Computed values

Q: What does DFT-r2SCAN give for hexagonal CeNiAs (P63/mmc, No. 194)?
A: The magnetic moment is 0.3 Bohr magnetons per atom.

Task: estimate the DFT-PBEsol result for tetragonal Sr2TiNbO6 (P4/mmm, No. 123).
Answer: cell volume per atom 12 Å³ per atom

Q: What does PW91 give for a neutral magnesium-on-zinc antisite defect (site 1 of 2) in trigonal ordered Mg0.5Zn0.5O (P3m1, No. 156) (32-atom cell, from the pure elements) (remark: doubtful: it includes the strain energy of another functional's geometry)?
A: The defect formation enthalpy ΔHf is -2.5 eV.

Task: estimate the HSE06@PBE result for the (0001) face of β-germanium nitride (P63/m, No. 176) (6.2 Å film).
Answer: E_vac − E_CBM 4.9 eV